First-principles data

At the PET-OMAD-S (machine-learned potential) level, Al4Ga2As3Sb3 (Cm, #8) (remark: without LO-TO splitting) shows a maximum zone-center phonon frequency (no LO-TO splitting) of 353 cm^-1.